DFT results

With r2SCAN+rVV10, we obtain for 3R-tantalum carbosulfide an atomic volume of 15.8 Å3/atom. Calculations on KVTeO6 (space group P3) with a learned potential, which relaxed it where DFT didn't yield an equilibrium volume predicted by a machine-learned interatomic potential of 14.55 Å3/atom, a MLIP formation energy of the MLIP-relaxed structure of -1.763 eV/atom and an energy relative to competing phases after MLIP-only relaxation of 53 meV/atom. Calculations on the 1:1:1 Cl/H/SiH3-terminated Si(111) surface (ε = +2.7%) with PBEsol yield a ΔE_graft of -0.259 eV per site. With r2SCAN, we obtain for antifluorite Li2Te (space group Fm-3m) a magnetization M of 0.00 μ_B/atom. Calculations on Al Σ5(310) with Cu and Mg with our DFT code (PBE) yield a grain boundary energy (GBE) of 0.062 J/m2, an interfacial work of separation of 1.75 J/m2 and an energy change on solute segregation of -0.342 eV per solute. With r2SCAN, we obtain for CaSbO2I (space group Cmmm) a magnetization M of 0.00 μ_B/atom. With our DFT code (LDA), we obtain for TiN on nitride planes Al·Al·Al·Al·Ga·Al·Al·Ga·Al·Al·Ga·Ga on GaN at −1% strain, In in channel plane 3 (remark: planes in order from the GaN) a sheet carrier density of 12.7 10¹²/cm², a mean height of the potential barrier of 1.86 eV, a smallest buckling amplitude among the nitride planes of 0.57 Å, an electron gas depth of 5.58 Å and a subband spacing of 1.04 eV. Calculations on In dissolved in Ag at 400°C under −0.5 GPa with PBEsol barriers and modes in the five-frequency model (remark: positive pressure is hydrostatic tension) yield a common logarithm of the diffusion constant of the solute in cm²/sec of -14.58. With r2SCAN+rVV10, we obtain for TiBe (space group Pm-3m) an atomic volume of 12.5 Å3/atom. Calculations on Er4Cu(PO3)(C2O4)2(HPO3)3·8H2O (space group P1) with HSE06 (remark: 4f levels left out) yield a computed band-gap energy of 2.72 eV. Calculations on ZnTe:P (N_P = 10^17.75 cm⁻³, T_growth = 1000 °C, anion share = 0.2) with VASP (PBEsol with hybrid band edges) yield a log₁₀ of the hole density in cm⁻³ of 17.66, an acceptor ionization energy of 0.0447 eV and a solute supersaturation Δμ of -0.831 eV. Calculations on NpSb (space group Fm-3m) with r2SCAN yield an E_f of -0.98 eV/atom. Calculations on F on diamond (111) at −2% strain with PBEsol yield a ΔE_graft of 1.31 eV per site. Calculations on rock-salt cesium bromide (space group Fm-3m) with r2SCAN+rVV10 yield a computed band-gap energy of 4.87 eV. When CsBr (Pm-3m) is measured, the band gap is 7.3 eV. With PBE, we obtain for the (110) surface plane of Th2Sn intermetallic (space group I4/mcm) a surface energy σ of 1.27 J/m2. With r2SCAN+rVV10, we obtain for the sodium cadmium chloride Na2Cd3Cl8 (space group R-3m) an E_f of -1.64 eV/atom. Calculations on Ni9Si4B2 (space group I-42m) with r2SCAN yield a magnetization M of 0.00 μ_B/atom. Calculations on ScInSeBr2 (space group Pnma) with r2SCAN+rVV10 yield an E_f of -1.49 eV/atom. With DD-r2SCANH with spin-orbit coupling, we obtain for CaZrTeO6 (space group P312) a computed band-gap energy of 5.97 eV. Calculations on the (110) surface plane of Mg5Pd4Pt2Hg intermetallic (space group P4mm) with r2SCAN yield a workfunction of 4.10 eV. Calculations on RbCu3S2 (space group C2/m) with r2SCAN yield a magnetization M of 0.00 μ_B/atom. With r2SCAN+rVV10, we obtain for Ca4O3(OH)2 (space group P-3m1) an atomic volume of 12.1 Å3/atom. With r2SCAN, we obtain for scandium oxysulfide (Sc2O2S) (space group P6_3/mmc) a volumetric mass density of 3.78 g cm⁻³, a formation energy with respect to competing phases of -34 meV/atom and a crystal binding energy relative to isolated atoms of 6.68 eV/atom. With PBE0, we obtain for rubidium hydroxide (RbOH) (space group Pnma) a computed band-gap energy of 5.73 eV. With r2SCAN, we obtain for CsAuF6 (space group R-3m) a computed band-gap energy of 2.89 eV. Calculations on WSe2:Nb (N_Nb = 10^20.6 cm⁻³, T_growth = 1100 °C, anion share = 0.65) with our DFT code (r2SCAN) yield a log₁₀ of the hole density in cm⁻³ of 20.60, a log10 dopant solubility [cm^-3] of 21.08 and a solute supersaturation Δμ of -0.328 eV. Calculations on WReSiB (space group I41/amd) with r2SCAN yield a volumetric mass density of 14.33 g cm⁻³, a formation energy with respect to competing phases of 20 meV/atom, a crystal binding energy relative to isolated atoms of 6.94 eV/atom and a N(EF) of 0.32 per eV per atom. Calculations on LaSbS (space group I4/mmm) with r2SCAN+rVV10 yield an atomic volume of 26.3 Å3/atom. With r2SCAN, we obtain for CrIr intermetallic (space group Pmma) (spin polarization neglected) an E_f of -0.10 eV/atom. Calculations on the cobalt beryllium silicide Co2BeSi (space group Fm-3m) with PBEsol yield a magnetization M of 0.00 μ_B/atom. With r2SCAN+rVV10, we obtain for the nickel palladium oxide NiPdO4 (space group P2/m) an atomic volume of 10.4 Å3/atom. Calculations on the gallium aluminum oxide GaAlO3 (space group Pna2_1) with r2SCAN yield a volumetric mass density of 5.01 g cm⁻³ and a formation energy with respect to competing phases of 32 meV/atom.